First-principles data

We ran r2SCAN on the Mg_C defect in C (Fd-3m) (q = -2) and found that its on-site IFC of Mg (isotropic) is 33.3 eV/Å².
We ran r2SCAN on a Ge_Si-v_O pair in α-quartz SiO2 (P3_221) (q = +2) (remark: such values missed their lab check; an unsure alignment) and found that its Si 2p XPS binding energy shift from the pristine host (initial-state approximation, one atom 3.3 Å away from the defect center) is 1.35 eV, its O 1s XPS binding energy shift from the pristine host (initial-state approximation, one atom 3.5 Å away from the defect center) is 2.77 eV, its Si 2p XPS binding energy shift from the pristine host (initial-state approximation, one atom 3.8 Å away from the defect center) is 1.42 eV, its O 1s XPS binding energy shift from the pristine host (initial-state approximation, one atom 4.2 Å away from the defect center) is 3.90 eV, its Si 2p XPS binding energy shift from the pristine host (initial-state approximation, one atom 4.3 Å away from the defect center) is 1.73 eV and its O 1s XPS binding energy shift from the pristine host (initial-state approximation, one atom 4.8 Å away from the defect center) is 1.64 eV.
When Ni5Sb2 (C2/m) (relaxed using the r2SCAN functional, b the shortest axis and a the longest) is calculated with r2SCAN + Boltzmann transport with a constant mean free path (remark: this method missed its lab check; the mean Hall coefficient's sign depends on the scattering that is assumed; the bands' parts of the mean Hall coefficient nearly cancel, so unequal scattering could change even its sign), the low-field ordinary Hall constant at 295 K, averaged over field directions (positive if hole-like) is -0.075 ×10⁻¹⁰ m³/C.
We ran HSE06 ΔSCF on r2SCAN geometries on an In atom (with a share of the trapped electrons; neighbours O at 2.14 and 2.33 Å; nearest metal Zn at 3.24 Å; 2.86 Å from the defect) at interstitial H (charge -1; as a hydroxyl; nearest metals Ga at 2.3 Å, In at 2.8 Å, In at 2.9 Å, In at 3.2 Å and In at 3.3 Å) in amorphous InGaZnO4 (remark: not checked against measurements; a learned potential made the glass; it may ionize in a larger cell; metals trap two of the electrons, and in HSE06 such forms are almost never as stable as charge +1; without the cell's charged background, about 0.2 eV higher per unit of positive charge) and found that its ΔBE(In 3d) relative to the In mean in the defect-free film is -0.83 eV.
When trisilylamine adsorbed on bare Ge(100), with buckled dimers (p(2×2)) (0.78 intact molecules per nm²) is calculated with RPBE-D3//r2SCAN+rVV10 (remark: the same calculation in r2SCAN+rVV10 missed its lab check; at best metastable, as a reacted form is lower in r2SCAN+rVV10), the adsorption energy (negative if bound) is -0.39 eV.
We ran LAK on r2SCAN geometries on an O atom (bonded to 3 In and 1 Zn at 2.09 to 2.39 Å) in amorphous In-Ga-Zn-O (In:Ga:Zn = 2:1:3) (quenched sample no. 2, free of defects) (remark: such values missed their lab check; a learned potential made the glass) and found that its ¹⁷O QCC (C_Q) is -3.30 MHz.
When a two-atom system of uncharged Ba and Pt in free space (CM-frame energies, classical scattering off the repulsive wall of the lowest electronic state found) is calculated with scalar-relativistic Hartree-Fock (remark: not checked against measurements), the transport cross section at 100 eV is 5.72 Å², the transport cross section at 300 eV is 3.87 Å², the transport cross section at 1000 eV is 2.29 Å² and the transport cross section at 3000 eV is 1.29 Å².
When La–Ti co-doped polar o-phase Hf0.5Zr0.5O2 (Pca2_1) with La on 12.5% and Ti on 6.25% of cation sites, compensated by vacancies on 3.12% of O sites (unstressed, one Hf13Zr13La4Ti2O62 SQS, uniform polarization inversion, SA-type oxygen displacement across the cation planes, Pbcm structure on the path) is calculated with r2SCAN (remark: the same calculation in r2SCAN+rVV10 missed its lab check; includes an atom's hop to another site; real films switch at far lower fields), the intrinsic coercive field from the maximum slope of the switching path, forward is 21.7 MV/cm and the backward-switching intrinsic Ec, from the steepest gradient of the energy–polarization path is 37.0 MV/cm.
We ran DD-r2SCAN on the N_i defect in ordered Hf0.5Zr0.5O2 (Pc) (alloy with ordered site occupancies, energetically preferred defect structure taken separately for each charge) (remark: the supercell may bias an open shell's anisotropy; not checked against measurements) and found that its slope of the defect formation energy versus biaxial strain in the (001) plane (tensile positive) for charge state 0 is -64 meV/% and its strain coefficient of the formation energy for uniaxial stress along [100], tension positive, charge state q = 0 is -31 meV/%.
When tetrakis(dimethylamido)hafnium adsorbed on a full inhibitor layer of hexafluoroacetylacetone (enol) (bound by Hhfac → C5HO2F6* + ½ H2; 2.7 per nm²), less one molecule per cell, on bare Cu(111) (1.48 nm² cell) is calculated with transition-state theory on r2SCAN+rVV10 (remark: not checked against measurements; the inhibitors move aside, over an unknown barrier; with estimated vibrations), the molecular desorption activation energy from the local Arrhenius slope at 250 °C is 1.06 eV, the log10 of the frequency factor for molecular desorption in s⁻¹ at 250 °C is 19.1, the 150 °C rate constant for desorption as the intact molecule, as log10(k/s⁻¹) is 6.5, the 250 °C rate constant for desorption as the intact molecule, as log10(k/s⁻¹) is 8.9 and the 350 °C rate constant for desorption as the intact molecule, as log10(k/s⁻¹) is 10.5.
We ran transition-state theory on optB88-vdW//r2SCAN+rVV10 on the reaction Ru(EtCp)2 → Ru(EtCp)* + EtCp* (Ru(EtCp)2 = bis(ethylcyclopentadienyl)ruthenium) on W (110), bare (1.13 nm² supercell, gas pressure 10 Pa) (remark: r2SCAN+rVV10 missed its lab check on sticking probabilities; a higher saddle may lie on the way; crowded by its periodic images; the adsorbed molecule has a nearly broken bond; the product can fall back, so it assumes a further step that takes 1 s; with estimated vibrations) and found that its log10 of net reaction events per site per second at 150 °C, disregarding competing reactions is 2.0, its log10 of net reaction events per site per second at 250 °C, disregarding competing reactions is 1.6, its log10 of net reaction events per site per second at 350 °C, disregarding competing reactions is 1.4 and its log10 of net reaction events per site per second at 450 °C, disregarding competing reactions is 1.2.
When S on Si's site at the triple Shockley stacking fault (5,3) on (0001) in SiC (P63mc) (4H polytype, Zhdanov numbers counted towards the Si face, charge 0) is calculated with r2SCAN (VASP) (remark: not checked against measurements; a lower structure may be missing), the segregation energy E_seg from a cubic site in the bulk to the site nearest the stacking-fault plane (negative values indicate attraction) is -0.142 eV.
When the reaction Ta(CH3)* + H* → Ta* + CH4* on N-terminated ε-TaN(10-11) is calculated with RPBE//rev-vdW-DF2 (remark: this method puts whole depositions too far uphill), the surface reaction energy ΔE, each adsorbate in its own cell is 1.35 eV.
We ran r2SCAN+rVV10 on one W atom on free-standing pristine monolayer 1H-WS2 (at its deepest site) (remark: a lower state that displaces an atom of the sheet isn't counted) and found that its atom-to-midplane distance of the sheet is 1.56 Å, its Bader effective charge of W, positive for electron loss is 0.87 e, its Hirshfeld moment on W is 0.00 μ_B, its total spin moment M_tot is 0 μ_B, its distance of closest approach between W and S atoms is 2.29 Å and its shortest W-W separation is 2.34 Å.
When threefold-coordinated Si atom bonded to two Si and one O, close to the interface of HfO2/SiO2 on Si(001) (interface 1 (SiO2 on the upper Si(001) face), 0.6 Å into the Si) is calculated with HSE06 (remark: one site in one model; one charge is only metastable; this method failed its lab check), the energy of the 0/-1 charge transition level above the valence-band maximum of silicon is 1.35 eV, the separation of the Si conduction-band bottom from the 0/-1 charge-state transition level, E_CBM − ε is -0.23 eV, the (0/-1) charge transition level above the VBM of amorphous SiO2 is 5.31 eV, the depth of the (0/-1) defect level below the conduction band edge of amorphous SiO2 is 2.16 eV, the (0/-1) charge transition level above the VBM of amorphous HfO2 is 4.55 eV and the depth of the (0/-1) defect level below the conduction band edge of amorphous HfO2 is 1.00 eV.
We ran RPBE//r2SCAN+rVV10 on the reaction PH3(g) → PH2* + H* (dissociative adsorption; PH2 goes to the Si rest atom and H to the Si adatom) at an adatom and the nearest rest atom (bare Si and bare Si) on clean Si(111)-2x2, adatom model (1.54 nm² supercell) (remark: r2SCAN+rVV10 missed its lab check on barriers; the path was followed in a higher electronic state) and found that its ETS − E(separated reactants) is 0.14 eV and its activation energy for the back reaction is 1.57 eV.